First-principles data

Measurements on TiO2 (Pbcn) find a density of 4.33 g/cm³ (columbite TiO2-II). Measurements on TiO2 (phase not stated) find a cohesive energy of 6.62 eV per atom. Within DFT (r2SCAN), TiO2-II (space group Pbcn) is found to have a theoretical density of 4.33 g cm⁻³, a formation energy with respect to competing phases of 8 meV per atom and a cohesive energy per atom of 6.77 eV atom⁻¹. Within r²SCAN+U, rhombohedral Ni2AlSbO6 (space group #146) is found to have a ΔEf of -1.92 eV atom⁻¹. Within DD-r²SCANH with spin-orbit coupling, tetragonal LiLuSiO4 (space group #82) is found to have a calculated VBM–CBM gap of 8.66 eV. In experiments on VOCl2 (Immm), the density is 2.88 g/cm³ (293 K, pycnometry). orthorhombic VOCl2 (space group #44) was studied in DFT (r2SCAN), where its theoretical density equals 2.91 g cm⁻³, its formation energy with respect to competing phases equals -41 meV per atom and its cohesive energy per atom equals 4.46 eV atom⁻¹. orthorhombic CsCuF5 (space group #71) was studied in DFT (r2SCAN), where its ΔEf equals -1.90 eV atom⁻¹. cubic RbCaAs (space group #216) was studied in r²SCAN+rVV10, where its theoretical density equals 3.58 g cm⁻³, its formation energy with respect to competing phases equals 433 meV per atom and its cohesive energy per atom equals 2.65 eV atom⁻¹. Within DFT (r2SCAN), BaRuGe4 (space group I4/mcm) is found to have a compression modulus of 66 GPa. monoclinic AgPbAuO2 (space group #15) was studied in r²SCAN+rVV10, where its volume per atom equals 17.3 Å3/atom.